First-principles data

| crystal | system | method | result |
|---|---|---|---|
| gaseous In(NMe2)2(OH) | - | PBE0-D3(BJ) | shortest In–N bond distance between the central atom and a ligand 2.002 angstrom; longest In-N bond length, centre to ligand 2.013 angstrom; central-atom-to-ligand In-O distance 1.994 angstrom; partial charge on the central In from IAO population analysis 1.17 e; QTAIM atomic charge q(In) at the central atom 1.68 e |
| gaseous In(Me-amd) | Me-amd: N,N'-dimethylacetamidinato | PBE0-D3(BJ) | shortest In–N bond distance between the central atom and a ligand 2.311 angstrom; longest In-N bond length, centre to ligand 2.317 angstrom; partial charge on the central In from IAO population analysis 0.39 e; QTAIM atomic charge q(In) at the central atom 0.65 e |
| gaseous In(iPr-fmd)2 | name: bis(N,N'-diisopropylformamidinato)indium | ωB97X-D3(BJ) | shortest centre–ligand In–N bond distance 2.210 angstrom; maximum centre-to-ligand In–N distance 2.346 angstrom; smallest ∠(N–In–N) 59 °; maximum N–In–N valence angle 150 ° |